Calculated properties

Ir-Rh-Al compound Ir<sub>5</sub>RhAl<sub>6</sub> (Cmmm), (010) face, 19.0 Å thin film by PBEsol → surface energy σ 2.0 J/m2
CsAu<sub>2</sub>P (cesium gold phosphide) (Cmcm), (110) face, 8.7 Å thin film by MACE-MPA-0 (machine-learned potential) → surface energy σ 0.4 J/m2
Ta5Ru3 (P4/mmm), (110) surface, 4.5 Å film by HSE06 (remark: doubtful: it includes the strain energy of another functional's geometry) → surface energy σ 2.6 J/m2
Y2Al (Pnma), (001) surface, 9.4 Å film by optB88-vdW (remark: doubtful: it includes the strain energy of another functional's geometry) → surface energy σ 1.4 J/m2